First-principles data

Ce-Zn compound CeZn$_5$ in #191
functional: r2SCAN
real part of the relative permittivity at 633 nm: -2.9
imaginary permittivity ε″ at 633 nm: 24

Hf-Fe-Ir-Zn compound HfFeIr$_4$Zn$_2$ in #123
functional: r2SCAN
real part of the relative permittivity at 633 nm: 8.7
imaginary permittivity ε″ at 633 nm: 26

Ag3Ga7 in C2/m
functional: r2SCAN
real part of the relative permittivity at 633 nm: -36
imaginary permittivity ε″ at 633 nm: 28

CoAuAl2 in P4/mmm
functional: r2SCAN
real part of the relative permittivity at 633 nm: -1.2
imaginary permittivity ε″ at 633 nm: 20

praseodymium iron silicide (PrFe$_2$Si$_2$) in #139
functional: r2SCAN
real part of the relative permittivity at 633 nm: 2.2
imaginary permittivity ε″ at 633 nm: 14

LaAu3Al7 in R-3c
functional: r2SCAN
real part of the relative permittivity at 633 nm: 2.2
imaginary permittivity ε″ at 633 nm: 32

Mg-Pd-Cu compound Mg$_4$Pd$_5$Cu in #123
functional: r2SCAN
real part of the relative permittivity at 633 nm: -11
imaginary permittivity ε″ at 633 nm: 11

Mn-Co compound MnCo$_5$ in #123
functional: r2SCAN
real part of the relative permittivity at 633 nm: -2.0
imaginary permittivity ε″ at 633 nm: 18